## amorphous In-Zn-O with In:Zn = 2:1, In atom (bonded to 5 O; 3.16 Å from the defect) at interstitial H (charge -1; as H on metal; nearest metals In at 1.8 Å, In at 1.8 Å, In at 3.2 Å, In at 3.5 Å and In at 3.6 Å)
HSE06 on r2SCAN geometries results
remark: such values missed their lab check, which had only other elements; a learned potential made the glass; usually not the lowest form at this charge; includes a lasting rearrangement of the glass
indium-115 quadrupolar coupling C_Q: -226 MHz

## amorphous In-Ga-Zn-O (In:Ga:Zn = 5:1:6), In atom (with a share of the trapped electrons; neighbours O at 2.10, 2.10 and 2.19 Å; nearest metal In at 3.02 Å; 1.81 Å from the defect) at an O vacancy (charge 0; the missing O was bonded to 2 In and 2 Zn; nearest metals In at 1.8 Å, In at 1.9 Å, Zn at 2.0 Å, Zn at 2.6 Å and Ga at 3.7 Å)
LAK on r2SCAN geometries results
remark: such values missed their lab check, which had only other elements; a learned potential made the glass
indium-115 quadrupolar coupling C_Q: -297 MHz
EFG tensor asymmetry: 0.41

## amorphous In-Ga-Zn oxide (In:Ga:Zn = 2:3:1), In atom (bonded to 6 O; 2.79 Å from the defect) at interstitial H (charge -1; as a hydroxyl; nearest metals Ga at 2.4 Å, Zn at 2.6 Å, In at 2.8 Å, Ga at 3.0 Å and Ga at 3.1 Å)
HSE06 on r2SCAN geometries results
remark: such values missed their lab check, which had only other elements; a learned potential made the glass; metals trap two of the electrons, and in HSE06 such forms are almost never as stable as charge +1; includes a lasting rearrangement of the glass; the sign means little, as η is near 1
indium-115 quadrupolar coupling C_Q: -132 MHz

## amorphous In-Ga-O with In:Ga = 1:5, In atom (bonded to 5 O; 2.90 Å from the defect) at interstitial H (charge -1; as H on metal; nearest metals Ga at 1.6 Å, Ga at 2.1 Å, In at 2.9 Å, Ga at 3.0 Å and Ga at 3.0 Å)
HSE06 on r2SCAN geometries results
remark: such values missed their lab check, which had only other elements; a learned potential made the glass; usually not the lowest form at this charge
indium-115 quadrupolar coupling C_Q: 361 MHz